Calculated properties

cubic V$_3$Fe in No. 223, -2.25% (001) biaxial strain / AM05 / DOS near E$_F$ (about ±0.2 eV) 0.792 states/eV per atom / energy relative to the unstrained structure 20.46 meV/atom / mean in-plane normal stress in the tension-positive convention -12.32 GPa
NbNi2 in Immm, on the lattice of NbPt2 / DFT (PBEsol) / DOS near E$_F$ (about ±0.2 eV) 0.944 states/eV per atom / Fermi velocity averaged over the Fermi surface 3.541 10⁵ m/s
orthorhombic W$_2$B$_3$ in No. 44 / r2SCAN meta-GGA / DOS near E$_F$ (about ±0.2 eV) 0.252 states/eV per atom
trigonal SnSi$_7$ in No. 156, +1.2% (0001) biaxial strain / DFT (PBEsol) / DOS near E$_F$ (about ±0.2 eV) 0.101 states/eV per atom / energy relative to the unstrained structure 3.611 meV/atom / mean in-plane normal stress in the tension-positive convention 2.220 GPa
tetragonal Zr$_2$Ta$_2$Rh in No. 139 / LDA+SOC / DOS near E$_F$ (about ±0.2 eV) 0.987 states/eV per atom
Hf3NbNi2 in Fmm2 / r2SCAN meta-GGA / DOS near E$_F$ (about ±0.2 eV) 0.882 states/eV per atom
orthorhombic TaRuNiCu in No. 47 / r2SCAN meta-GGA / DOS near E$_F$ (about ±0.2 eV) 0.223 states/eV per atom / Fermi velocity averaged over the Fermi surface 3.815 10⁵ m/s
cubic Li$_2$NaZnF$_6$ in No. 225 / r2SCAN meta-GGA (remark: doubtful: the average over energy may be far from the value at the Fermi level itself, and can even change the other way) / DOS near E$_F$ (about ±0.2 eV) 0.829 states/eV per atom
hexagonal LaCuSb in No. 194 / DFT (PBEsol) / DOS near E$_F$ (about ±0.2 eV) 0.844 states/eV per atom / Voigt–Reuss–Hill shear modulus 47.56 GPa / E$_{VRH}$ 119.7 GPa / direction-averaged Drude plasma frequency 3.218 eV / ab-plane unscreened plasma frequency 3.481 eV / unscreened plasma frequency along c 2.615 eV
BaCuSn in P-6m2 / HSE06 hybrid DFT / DOS near E$_F$ (about ±0.2 eV) 0.517 states/eV per atom / Fermi velocity averaged over the Fermi surface 5.589 10⁵ m/s
tetragonal Ca$_3$AlN$_3$ in No. 123, ε_[001] = +2%, uniaxial / WC / DOS near E$_F$ (about ±0.2 eV) 0.396 states/eV per atom / energy relative to the unstrained structure 2.374 meV/atom / applied uniaxial stress (σ > 0 for tension) 2.260 GPa
FeSi2 in P4/mmm, +2% uniaxial strain along [001] / r2SCAN meta-GGA / DOS near E$_F$ (about ±0.2 eV) 0.383 states/eV per atom / Fermi velocity averaged over the Fermi surface 2.631 10⁵ m/s / energy relative to the unstrained structure 6.562 meV/atom / applied uniaxial stress (σ > 0 for tension) 8.504 GPa
orthorhombic Mo$_3$Cu in No. 71 / DFT-LDA / DOS near E$_F$ (about ±0.2 eV) 0.772 states/eV per atom / Fermi velocity averaged over the Fermi surface 4.134 10⁵ m/s
tetragonal TiIn in No. 123 / r2SCAN meta-GGA / DOS near E$_F$ (about ±0.2 eV) 0.699 states/eV per atom / Fermi velocity averaged over the Fermi surface 4.125 10⁵ m/s / direction-averaged Drude plasma frequency 4.272 eV / ab-plane unscreened plasma frequency 4.604 eV / unscreened plasma frequency along c 3.513 eV / bulk resistivity × MFP, directional mean 12.20 10⁻¹⁶ Ω m²
orthorhombic Y$_2$Pd$_4$AlGa$_3$ in No. 38 / vdW-DF3-opt2 / DOS near E$_F$ (about ±0.2 eV) 0.687 states/eV per atom
orthorhombic SrAgZn$_2$Al in No. 44 / DFT (PBEsol) / DOS near E$_F$ (about ±0.2 eV) 0.530 states/eV per atom / Voigt–Reuss–Hill shear modulus 23.12 GPa / E$_{VRH}$ 61.60 GPa / direction-averaged Drude plasma frequency 5.896 eV / bulk resistivity × MFP, directional mean 10.96 10⁻¹⁶ Ω m² / ν$_{VRH}$ 0.332
hexagonal Au$_3$Ni$_2$In in No. 187 / DFT (PBEsol) / DOS near E$_F$ (about ±0.2 eV) 0.618 states/eV per atom
Cu2CdSnSeTe3 in Cm, +1.5% uniaxial strain along [010] / DFT-LDA / DOS near E$_F$ (about ±0.2 eV) 0.050 states/eV per atom / energy relative to the unstrained structure 1.196 meV/atom / applied uniaxial stress (σ > 0 for tension) 0.942 GPa
orthorhombic Ca$_2$RhAgGa in No. 44, using the Ca$_2$RhCuGa cell parameters / DFT (PBEsol) / DOS near E$_F$ (about ±0.2 eV) 0.475 states/eV per atom
monoclinic Mo$_3$Ag in No. 10 / AM05 / DOS near E$_F$ (about ±0.2 eV) 0.815 states/eV per atom / Fermi velocity averaged over the Fermi surface 3.753 10⁵ m/s
tetragonal LaY$_3$Ag$_2$ in No. 123 / AM05 / DOS near E$_F$ (about ±0.2 eV) 1.171 states/eV per atom
tetragonal ZrNbGa$_2$Sb$_2$ in No. 99 / HSE06 hybrid DFT / DOS near E$_F$ (about ±0.2 eV) 0.463 states/eV per atom / Voigt–Reuss–Hill shear modulus 61.67 GPa / E$_{VRH}$ 155.8 GPa / elastic tensor component C$_{11}$ 154.6 GPa / elastic tensor component C$_{12}$ 84.06 GPa / elastic tensor component C$_{13}$ 83.11 GPa
trigonal Sn$_2$GeSi$_5$ in No. 156, -1.6% (0001) biaxial strain / TPSS / DOS near E$_F$ (about ±0.2 eV) 0.103 states/eV per atom / energy relative to the unstrained structure 6.296 meV/atom / mean in-plane normal stress in the tension-positive convention -2.586 GPa
tetragonal Ni$_2$Cu$_2$Al in No. 139, (001)-plane biaxial strain: +2%, cell clamped out of plane / DFT-LDA / DOS near E$_F$ (about ±0.2 eV) 0.450 states/eV per atom